Simulation summary

## Pt$_{3}$ZrS$_{3}$Se$_{5}$ [No. 6]
rev-vdW-DF2 results
formation energy from the elements: -0.7 eV atom⁻¹